DFT results

Q: What does PBEsol ΔSCF on r²SCAN+rVV10 geometries give for a surface Zr atom (bonded to 7 O; 1.6 Å below the adsorbate-free surface's top heavy atom) beside reacted HCOOH (split into CHO2 (on Zr) and H (on O)) on hydroxylated m-ZrO₂(-111) slab with 4.5 bridge-bonded OH per nm² of surface (adsorption density 0.75 nm⁻²) (remark: its lab check passed, but had no case like this; other products may be lower; less sure for a transition metal in a compound)?
A: The core-level Zr 3d5/2 binding-energy shift (relative to the substrate's own line) is -0.20 eV.